- L10 CoPt [P4/mmm]: r2SCAN+DMFT at 600 K with a fixed double counting daylight transmittance of a metal's 10 nm film by DMFT 17 %, paramagnet's gap in DMFT's optics 0.0 eV, weight of the conductivity under 0.5 eV by DMFT, as a share of the bands' 66 %, absorption coefficient at 5000 nm by DMFT 54.0 per μm, reflectance at 5000 nm by DMFT 93 %, solar absorptance of a flat surface by DMFT 24.6 % [measured: CoPt (phase not stated): band gap = 0 eV (metallic, no gap)]